Calculated properties

We ran HSE06 on r²SCAN geometries on an In atom (bonded to 6 O; 3.53 Å from the defect) at an O vacancy (charge 0; the missing O was bonded to 1 In, 1 Ga and 1 Zn; nearest metals In at 1.8 Å, Zn at 1.9 Å, Ga at 2.3 Å, In at 2.9 Å and In at 3.5 Å) in InGaZnO₄ with an amorphous structure (remark: such values missed their lab check, which had only other elements; a learned potential made the glass) and found that its quadrupole coupling C_Q of ¹¹⁵In is 122 MHz.